DFT results

NbTiSi₄ [Amm2]; DFT (PBEsol); ρ: 4.912 g/cm^3; mean NN distance: 2.502 Å; unit-cell edge length a: 3.578 Å; b: 3.523 Å; cell parameter along the c axis: 13.58 Å; ⟨d_NN⟩ (Nb site, 10-fold coordination): 2.697 Å
TaNiSi [F-43m]; DFT (PBEsol); volume per atom: 15 Å3/atom
Fe₂NiB₃ [Cmcm], under biaxial strain of -1.5% in the (001) plane; MACE-MPA-0 (machine-learned potential); volume per atom: 8 Å3/atom
BaSrDyTaO₆ [F-43m]; DFT (PBE); DOS within ~0.2 eV of E_F: 0.748 states/eV per atom; spin polarization near E_F: -100 %; largest local magnetic moment (spin contribution): 4.821 Bohr magnetons
Sb₂S₃, two-dimensional crystal, biaxial strain ε_∥ = +1.6%; HSE06@PBE; calculated smallest valence-to-conduction band gap at the same k-point: 2.095 eV
Sn₃GeO₄ [P2₁], under biaxial strain of -3% in the (010) plane, other dimensions fixed; HSE06@PBE; calculated smallest valence-to-conduction band gap at the same k-point: 2.081 eV
Y4AsO4Cl [P2/m], +1% uniaxial strain along [010], other dimensions held; DFT-LDA; CBM effective mass: 0.64 mₑ
Cs2LiV3F12 [R-3m]; PBE+U; magnetization M: 0.3 μ_B/atom
SrMn2Ta2O9 [Cmc21]; r2SCAN meta-GGA; largest local magnetic moment (spin contribution): 3.800 Bohr magnetons
W₂TeO₉ [P4/mmm], under biaxial strain of +2% in the (001) plane; PET-OMAD-S (machine-learned potential); volume per atom: 15 Å3/atom
HfZrCSe [R3m]; DFT (PBEsol) (remark: doubtful); mean Fermi speed: 5.370 10⁵ m/s
Sc₃In₂N₅ [C2/m]; DFT (PBEsol); unit-cell edge length a: 10.58 Å; b: 3.232 Å; cell parameter along the c axis: 7.885 Å; ρ: 6.139 g/cm^3; mean NN distance: 2.235 Å; β (conventional cell): 119.4 deg